First-principles data

We ran the RPA on formation and cohesion (on r2SCAN's orbitals) on SiTe [Cmc21] and found that its RPA atomization energy per atom is 3.39 eV per atom and its RPA formation energy is -0.04 eV per atom.

When AlB [R3m] is calculated with the RPA on formation and cohesion (on r2SCAN's orbitals), the RPA atomization energy per atom is 4.37 eV per atom and the RPA formation energy is 0.04 eV per atom.

When Mg3NF3 [Pm-3m] is calculated with the RPA on formation and cohesion (on r2SCAN's orbitals), the RPA atomization energy per atom is 4.38 eV per atom and the RPA formation energy is -2.80 eV per atom.

When Ti3Si [P63/mmc] is calculated with the RPA on formation and cohesion (on r2SCAN's orbitals), the RPA atomization energy per atom is 4.99 eV per atom.

We ran the RPA on formation and cohesion (on r2SCAN's orbitals) on Al17O21N3 [P1] and found that its RPA atomization energy per atom is 6.04 eV per atom and its RPA formation energy is -3.09 eV per atom.

We ran the RPA on formation and cohesion (on r2SCAN's orbitals) on Co3Fe2Si [Cmmm] and found that its RPA atomization energy per atom is 4.52 eV per atom.

When InBiO4 [Cmmm] is calculated with the RPA on formation and cohesion (on r2SCAN's orbitals), the RPA atomization energy per atom is 3.76 eV per atom.

When ZnZr2C [P63/mmc] is calculated with the RPA on formation and cohesion (on r2SCAN's orbitals), the RPA atomization energy per atom is 5.60 eV per atom.

We ran the RPA on formation and cohesion (on r2SCAN's orbitals) on Ti6PtGa [Pm-3] and found that its RPA atomization energy per atom is 4.94 eV per atom.

We ran the RPA on formation and cohesion (on r2SCAN's orbitals) on D019 GaMn3 [P63/mmc] and found that its RPA atomization energy per atom is 2.66 eV per atom.

We ran the RPA on formation and cohesion (on r2SCAN's orbitals) on Ni2Li2Si [R-3m] and found that its RPA atomization energy per atom is 3.46 eV per atom and its RPA formation energy is -0.294 eV per atom.

We ran the RPA on formation and cohesion (on r2SCAN's orbitals) on Hf3SiO8 [P-43m] and found that its RPA atomization energy per atom is 7.15 eV per atom and its RPA formation energy is -3.55 eV per atom.